{"compound": "diffusion of the Ti self-interstitial along the coincidence interface of C54 TiSi2(001) with bcc Ta(110)", "system": "matched at 6:15 surface cells, rotated by 10.7°, Ta strained by 1.6% and 0.2%, with a the shortest axis and c the longest", "method": "PBEsol", "remark": "the same calculation in r2SCAN missed its lab check; an idealized interface; a path might leave an antisite behind", "migration barrier in the easiest direction minus the bulk's, plus the segregation energy [eV]": -1.58}